First-principles data

compound & symmetry & system & functional & N(E) within ~0.4 eV of E_F [states/eV per atom] \\
\hline
W2B & I4/mcm & Zr substituting for W, 1 in 16 & SCAN & 0.474 \\
orthorhombic Sr₂Bi₃ & Pnna & neutral Bi vacancy (VBi) (10-fold site), supercell size: 40 atoms & PBEsol & 0.363 \\